{"compound": "AgIn2PS2", "space_group": "I-4m2", "method": "r2SCAN+rVV10", "ΔHf [eV per atom]": -0.47}
{"compound": "Ta₂Ga₅", "space_group": "P4/mbm", "method": "r²SCAN", "ΔHf [eV per atom]": -0.22}
{"compound": "dysprosium orthoaluminate perovskite", "method": "r2SCAN0", "ΔHf [eV per atom]": -3.73, "experimental value": "formation enthalpy = -1794.6 kJ/mol (perovskite, 298 K)"}
{"compound": "K₂AsTe₃", "space_group": "P2₁/c", "method": "r2SCAN+rVV10", "ΔHf [eV per atom]": -0.67}
{"compound": "MgZr₃Pd₁₂", "space_group": "P4/mmm", "method": "r²SCAN", "ΔHf [eV per atom]": -0.78}
{"compound": "Ba₂LaTaO₆", "space_group": "C2/m", "method": "r²SCAN", "ΔHf [eV per atom]": -3.39}
{"compound": "LiAlSi", "space_group": "F4̄3m", "method": "HSE06", "ΔHf [eV per atom]": -0.25}
{"compound": "PrMg5", "space_group": "P6/mmm", "method": "r²SCAN", "ΔHf [eV per atom]": -0.06}